Calculated properties

Within HSE06 hybrid DFT, the Fe-F pair (Fe(Ga)–F(N)) in gallium(III) nitride (charge +2, spin 5/2, about Cs symmetry, nucleus: Ga with 4 N at 1.93 to 1.96 Å, 3.2 Å from the atom with the most spin, mean of 2 alike, the higher in isotropic coupling's size of 2 such) (remark: the isotropic part lacks core polarization) is found to have a gallium-69 hyperfine parameter along the principal axis of weakest coupling of 5.53 MHz, an intermediate-magnitude principal value of the ⁶⁹Ga hyperfine tensor of 6.25 MHz and a ⁶⁹Ga principal hyperfine coupling constant (largest in magnitude) of 9.87 MHz.